First-principles data

Task: estimate the GGA-PBEsol result for the band of the C-H stretch of CH3 bonded to N (the highest in wavenumber of 3 such; 3 modes per cell) at the reacting site after the step Hf(NMe2)4 → Hf(NMe2)3* + NMe2* on adsorbate-free Ge(100) with tilted dimers in a p(2×2) arrangement (cell area 1.3 nm²) (remark: another conformer than in r2SCAN+rVV10; the product may have lower forms).
Answer: ⟨d⟩ of the stretching bonds 1.111 angstrom

Q: What does GGA-PBEsol give for the band of the O-H stretch of weakly hydrogen-bonded OH bonded to Ga and In (one mode per cell) at the reacting site after the step O-H* + SiH3(NiPr2) → O-SiH3* + HNiPr2 on a-InGaZnO4 (6.9 OH/nm²) (cell area 1.2 nm²) (remark: one small patch, and a learned potential made the glass; the product may have lower forms)?
A: The ⟨d⟩ of the stretching bonds is 0.982 angstrom.

Q: What does rev-vdW-DF2 give for the band of the Si-O stretch of OH bonded to Si (mixed with the motion of the slab's own bonds; 2 modes per cell) at the reacting site before the step O-HfCl3* + iPrOH → O-HfCl2(OiPr)* + HCl (earlier: HfCl4 binds at O-H and loses Cl as HCl) on SiO2(101) (α-cristobalite, 4.9 single silanols/nm²) (cell area 1.6 nm²)?
A: The ⟨d⟩ of the stretching bonds is 1.629 angstrom.

Q: What does r2SCAN+rVV10 give for the band of the antisymmetric Al-O stretch of O bonded to three Al (the lower in wavenumber of 2 such; one mode per cell) at the reacting site after the step MoO2Cl2 → MoOCl2* + O* on bare Al(111) (1.1 nm² cell) (remark: the product may have lower forms)?
A: The ⟨d⟩ of the stretching bonds is 1.834 angstrom and the k_∥ (Cartesian, interatomic, along the bond) is 9.4 eV/Å².

Q: What does GGA-PBEsol give for the band of the antisymmetric Si-N stretch of NH bonded to two Si (one mode per cell) at the reacting site after the step N-H* + Si(nPr)(OMe)3 → N-Si(nPr)(OMe)2* + MeOH on β-Si3N4(0001) with 6.0 NH2 and 6.0 NH per nm² (1.5 nm² cell) (remark: the product may have lower forms)?
A: The ⟨d⟩ of the stretching bonds is 1.722 angstrom.

Task: estimate the rev-vdW-DF2 result for the band of the antisymmetric C-H stretch of CH3 bonded to Si (6 modes per cell) at the reacting site after the step SiMe3(NMe2) → SiMe3* + NMe2* on clean (111) surface of copper (cell area 0.9 nm²) (remark: the product may have lower forms).
Answer: ⟨d⟩ of the stretching bonds 1.103 angstrom

Task: estimate the r2SCAN+rVV10 result for the band of the antisymmetric Hf-O stretch of OH bonded to two Hf (mixed with the Hf-F stretch of F bonded to Hf and W; one mode per cell) at the reacting site after the step O-H* + WF6 → O-WF5* + HF on hydroxylated monoclinic HfO2(-111), with 2.3 terminal OH and 2.3 bridging OH per nm² (1.3 nm² cell) (remark: other bonds also changed, which the equation doesn't show; the product may have lower forms).
Answer: ⟨d⟩ of the stretching bonds 2.149 angstrom and k_∥ (Cartesian, interatomic, along the bond) 5.1 eV/Å²

Q: What does GGA-PBEsol give for the band of the symmetric Ir-N stretch of N bonded to two C and two Ir (mixed with the motion of the slab's own bonds; one mode per cell) at the reacting site before the step NMe2* + H* → HNMe2 (earlier: HNMe2 dissociates at a bond to H) on clean (111) surface of iridium (cell area 1.0 nm²)?
A: The ⟨d⟩ of the stretching bonds is 2.118 angstrom.